{"formula": "gas-phase reaction SbMe2(NHtBu) → SbMe2 + NHtBu", "xc": "a collision-limit estimate on CCSD(T)//PBE0-D3(BJ)", "remark": "not checked against measurements", "log10 of the upper limit to the high-pressure-limit rate constant (s⁻¹) at 200 °C": -8.4, "log10 of the upper limit to the high-pressure-limit rate constant (s⁻¹) at 300 °C": -3.5, "log10 of the upper limit to the high-pressure-limit rate constant (s⁻¹) at 400 °C": -0.1}
{"formula": "IGZO (InGaZnO₄)", "sg": "P2/m", "case": "N-on-O substitution complexed with a Li-on-Zn substitution (NO–LiZn), ordered-cation model, ground-state structure for each q", "xc": "HSE06 hybrid DFT", "remark": "the pair may not be bound; not checked against measurements", "ΔE_f (q = -2, E_F = E_VBM) at a hydrostatic volume change ΔV/V_0 = -1.5% [meV]": -41, "ΔE_f (q = -2, E_F = E_VBM) at a hydrostatic volume change ΔV/V_0 = +1.5% [meV]": 20, "ΔE_form (-2% biaxial strain, (001) plane, q = -2, E_F at VBM) [meV]": 217, "ΔE_form (+2% biaxial strain, (001) plane, q = -2, E_F at VBM) [meV]": -301, "ΔE_f (q = -2, E_F = E_VBM) at -1% strain under uniaxial stress along [100] [meV]": 18, "ΔE_f (q = -2, E_F = E_VBM) at +1% strain under uniaxial stress along [100] [meV]": -24}
{"formula": "(Nb, N) co-substituted perovskite SrTiO₃ (1 Nb on Ti sites and 1 N on O sites per 4 formula units)", "case": "minimum-energy configuration among those sampled, fully optimized, P1 symmetry, a ≤ b ≤ c in pseudocubic notation, monodomain, clamped-cell response at 0 K", "xc": "GGA-PBEsol", "remark": "the same calculation in r2SCAN+rVV10 missed its lab check; a very soft mode makes the permittivity uncertain along one axis; functionals disagree on whether it's polar; the cell is polar, so this may be a frozen ferroelectric's response; omits the quantum motion that keeps real SrTiO3 non-polar", "mean zero-frequency dielectric permittivity ε(0)": 390, "static dielectric constant along a": 560, "static dielectric constant along b": 570, "c-axis static dielectric constant": 43.9}
{"formula": "α-alumina", "sg": "R-3c", "case": "Fe-on-Al substitution (FeAl), net spin moment: 4 μB for charge +1, 5 μB for charge 0, metastable defect configuration for charge +1", "xc": "DD-r2SCAN", "remark": "such values missed their lab check", "E(q = +1, R_eq of q = 0) − E(q = +1, R_eq of q = +1) [eV]": 1.07, "mean number of phonons emitted (Huang–Rhys factor) on relaxing in charge state +1 from the charge 0 geometry": 15, "effective vibrational energy ħΩ of the charge +1 state along the +1/0 configuration coordinate [meV]": 59, "E(q = 0, R_eq of q = +1) − E(q = 0, R_eq of q = 0) [eV]": 1.35, "mean number of phonons emitted (Huang–Rhys factor) on relaxing in charge state 0 from the charge +1 geometry": 18, "effective vibrational energy ħΩ of the charge 0 state along the +1/0 configuration coordinate [meV]": 65}
{"formula": "β-silicon nitride", "sg": "P6₃/m", "case": "Si vacancy defect (VSi), charge 0, spin 1, about Cs symmetry, nucleus: N with 2 Si at 1.70 to 1.71 Å, with the most spin, mean of 2 alike", "xc": "PBEsol on HSE06 geometries", "¹⁴N Fermi contact hyperfine constant [MHz]": 9.22, "¹⁴N dipolar HFCC A_dip (A∥ = A_iso + 2A_dip) [MHz]": 13.1, "e²Qq/h (¹⁴N) [MHz]": 3.75, "Voronoi atomic spin population ρ [electrons]": 0.616}
{"formula": "amorphous TiO₂ surface with an OH density of 4.1 nm⁻²", "case": "reaction O-H* + MoCl5 → O-MoCl4* + HCl at a full inhibitor layer of butanethiol (bound by BuSH + OH* → C4H9S* + H2O; 2.7 per nm²), 1.46 nm² supercell", "xc": "HSE06-D3(BJ)//r2SCAN+rVV10", "remark": "not checked against measurements; one patch of a glass that a learned potential made; other bonds change too", "overall energy change of reaction from isolated reactants to isolated products [eV]": -0.10}
{"formula": "AlFI₂(ads) → AlI₂(ads) + F(ads) on Al-terminated Al₃Ta(110)", "xc": "r2SCAN+rVV10//rev-vdW-DF2", "remark": "this method puts whole depositions too far uphill", "energy change of the surface reaction, each species adsorbed on its own [eV]": 0.76}
{"formula": "an O vacancy near the interface of amorphous HfO2 on amorphous InGaZnO4", "case": "4.1 Å into the amorphous InGaZnO4 from interface 2, at a site bonded to 1 Ga + 3 In", "xc": "HSE06 hybrid DFT", "remark": "one site in one model; one charge is only metastable; the glass itself may hold the carrier; the defect moves or rebonds away from this site; a nearby site is lower; a lower state of another sort isn't counted; a lower structure may be missing; this method missed its lab check; includes rebonding", "vertical charge transition level above the VBM of amorphous InGaZnO₄ (charge +1 → +2) [eV]": 1.68, "mass-weighted structural difference between the equilibrium geometries in charge states +2 and +1 [amu^½ Å]": 14.2}
{"formula": "initially bare m-HfO₂(-111) after adsorption of 0.8 HCl/nm²", "case": "1.31 nm² surface cell", "xc": "r2SCAN+rVV10", "Q_Bader (mean) of added Cl bound to 1 Hf [e]": -0.73, "r(Cl-Hf), average bond length for added Cl atoms bonded to 1 Hf [angstrom]": 2.540}
{"formula": "polar Pca2₁ phase of ZrO₂ with 3.12 cat.% C", "case": "at zero stress, one Zr₃₁CO₆₄ SQS realization, spatially uniform switching, roles of polar and spacer layers exchanged", "xc": "r2SCAN+rVV10", "remark": "this method missed its lab check; real films switch at far lower fields", "homogeneous-switching coercive field from the path's steepest slope, forward [MV/cm]": 10.1, "intrinsic coercive field from the maximum slope of the switching path, backward [MV/cm]": 4.9}
{"formula": "isolated slab with 2 metal-atom layers built from bulk P42/nmc Hf₀.₅Zr₀.₅O₂ in the (110) orientation", "case": "indexed on a 3.6 × 3.6 × 5.2 Å cell, Hf and Zr in alternate planes, in-plane lattice relaxed, with areas as cut, bare, held to its symmetry", "xc": "r2SCAN+rVV10", "remark": "not checked against measurements; the film left that phase as it relaxed, and what it became depends on the search", "layer-averaged cation Bader charge (cation layer 1 from the surface, mean of top and bottom) [e]": 2.58}
{"formula": "the reaction H2O* + Cl* → HCl* + OH* on Si-terminated CoSi2(111)", "xc": "harmonic transition-state theory on optB88-vdW//rev-vdW-DF2", "remark": "the same calculation in rev-vdW-DF2 missed its lab check on barriers; a lower minimum lies just before the saddle; no saddle was found on the path", "log10 of the forward rate constant in s⁻¹ at 200 °C, per site at unit coverages": 12.5, "log10 of the forward rate constant in s⁻¹ at 300 °C, per site at unit coverages": 12.9, "log10 of the forward rate constant in s⁻¹ at 400 °C, per site at unit coverages": 13.1}
{"formula": "CaGe₂Ni₂", "sg": "I4/mmm", "xc": "TASK", "remark": "not checked against measurements", "total Fermi surface area, summed over both spins [Å⁻²]": 30.9, "Fermi velocity averaged over the Fermi surface [×10⁵ m/s]": 6.03, "DOS at E_F [states/(eV atom)]": 0.547}
{"formula": "MeOH adsorbed on bare β-Mo2N(001)", "case": "coverage 0.69 per nm², intact", "xc": "vdW-DF2", "remark": "the same calculation in r2SCAN+rVV10 missed its lab check; the surface is metastable, as it has a lower form", "E_ad (negative values indicate attraction to the surface) [eV]": -0.85}
{"formula": "reaction (Cp)* → cyclo[CCHCHCHCH]* + H* on Al/Ni-terminated NiAl(110) precovered with 12.8 Al per nm²", "case": "surface cell area 0.94 nm²", "xc": "harmonic transition-state theory on r2SCAN+rVV10//rev-vdW-DF2", "remark": "the same calculation in rev-vdW-DF2 missed its lab check on clean surfaces' barriers; the surface itself rearranges", "decadic logarithm of the forward rate coefficient in s⁻¹ at 200 °C": -3.5, "decadic logarithm of the forward rate coefficient in s⁻¹ at 300 °C": -0.7, "decadic logarithm of the forward rate coefficient in s⁻¹ at 400 °C": 1.3}
{"formula": "bare (111)-oriented rhodium surface", "case": "C atom (bonded to 3 H and Si; one of 3 alike) of intact adsorbed SiMe3Cl, at a coverage of 1.01/nm²", "xc": "r2SCAN ΔSCF on r2SCAN+rVV10 geometries", "remark": "not checked against measurements; at best metastable, as a reacted form is lower", "initial-state part of the C 1s shift (relative to C bonded to 3 H and Si in gaseous SiMe3Cl, after adding the adsorbate-free surface's work function) [eV]": 1.11}